Calculated properties

Within transition-state theory on optB88-vdW//r²SCAN+rVV10, (cyclopentadienyl)trimethoxohafnium adsorbed on a full inhibitor layer of (dimethylamino)trimethylsilane (bound by SiMe3(NMe2) + H* → SiC3H9* + C2H7N; 2.8 per nm²) on amorphous SiO₂ with 4.1×10¹⁴ OH/cm² (1.45 nm² supercell) (remark: not checked against measurements; one patch of a glass that a learned potential made; the slab has a lower form; with estimated vibrations) is found to have an Arrhenius activation energy E_a,des for desorption of the intact molecule, T = 250 °C of 0.86 eV, a log10 k_des (k_des in s⁻¹) for desorption of the intact molecule at 150 °C of 8.1, a log10 k_des (k_des in s⁻¹) for desorption of the intact molecule at 250 °C of 10.1 and a log10 k_des (k_des in s⁻¹) for desorption of the intact molecule at 350 °C of 11.4.